Simulation summary

| compound | system | theory | remark | difference in gas-referenced transition-state energy between the covered and clean surfaces (covered − clean) [eV] |
|---|---|---|---|---|
| reaction Ru(dmpd)2* → Ru(CH3C(CH)CHC(CH2)CH3)(dmpd)* + H* on Ru(10-15) precovered with 11.8 H per nm² | 1.69 nm² cell, dmpd: 2,4-dimethylpentadienyl | RPBE//rev-vdW-DF2 | it binds differently on the clean surface | 2.54 |
| reaction Ir(CH2CHCHCH2)(Cp)* → Ir(CH2CHCCH2)(Cp)* + H* on Ir(211) precovered with 7.7 NH per nm² | in-plane cell area 1.82 nm² | RPBE//rev-vdW-DF2 | the barrier may be too high, as the path starts above the reactants' lowest state; the clean surface was searched harder than the layer; it binds differently on the clean surface | 3.37 |
| the reaction MoO2(acac)2* → MoO(acac)2* + O* on Mo(321) precovered with 5.4 CO per nm² | 1.67 nm² cell, acac: acetylacetonate | rev-vdW-DF2 | this method missed its lab check on clean surfaces' barriers; the surface itself rearranges; the layer rearranges into a higher form than its reference, and a lower one may exist; the clean surface was searched harder than the layer; it binds differently on the clean surface | 2.06 |
| reaction Rh(EtCp)(cod)* → Rh(cod)* + (EtCp)* on Rh(211) precovered with 7.9 NH per nm² | 1.78 nm² cell, cod: 1,5-cyclooctadiene | RPBE//rev-vdW-DF2 | the clean surface was searched harder than the layer; only an estimate, as no saddle converged; it binds differently on the clean surface | 2.57 |
| Cl loss from adsorbed SiHCl3 to give SiHCl2* and Cl* on the Ni/Si termination of NiSi(111) after preadsorption of 2.6 PF3/nm² | in-plane cell area 1.16 nm² | rev-vdW-DF2 | this method missed its lab check on clean surfaces' barriers; the layer rearranges into a higher form than its reference, and a lower one may exist; the saddle is mainly another motion than the bond's breaking; it binds differently on the clean surface | 0.04 |